First-principles data

| Formula | Case | Method | Remark | C_Q(¹¹⁵In) [MHz] | Asymmetry parameter of the nuclear quadrupole interaction |
|---|---|---|---|---|---|
| InGaZnO4 (amorphous) | In atom (with a share of the trapped electrons; neighbours O at 2.14, 2.19, 2.25, 2.32 and 2.40 Å; nearest metal Zn at 2.73 Å; 2.82 Å from the defect) at interstitial H (charge -1; as a hydroxyl; nearest metals Zn at 2.4 Å, Zn at 2.6 Å, In at 2.8 Å, In at 2.8 Å and In at 2.9 Å) | LAK on r2SCAN geometries | such values missed their lab check, which had only other elements; a learned potential made the glass; it may ionize in a larger cell; metals trap two of the electrons, and in HSE06 such forms are almost never as stable as charge +1 | 265 | 0.88 |